First-principles data

Within r2SCAN, a Zn atom (bonded to 5 O; 2.60 Å from the defect) at interstitial H (charge +1; as a hydroxyl; nearest metals Ga at 2.3 Å, Ga at 2.4 Å, Zn at 2.6 Å, Zn at 2.6 Å and Ga at 2.9 Å) in am-InGaZnO4 (remark: such values missed their lab check; a learned potential made the glass) is found to have a nuclear quadrupole coupling constant C_Q of ⁶⁷Zn of -29.3 MHz and an EFG tensor asymmetry of 0.35.
The reaction O-H* + AlMe3 → O-AlMe2* + CH4 (AlMe3 = trimethylaluminium) on amorphous SiO2 with 4.1 OH per nm² (1.45 nm² cell) was studied in optB88-vdW//r2SCAN+rVV10 (remark: r2SCAN+rVV10 missed its lab check on barriers; one patch of a glass that a learned potential made; the slab has a lower form), where its activation energy from the adsorbed state equals 0.15 eV and its transition-state energy referenced to the reactants at infinite separation equals -0.94 eV.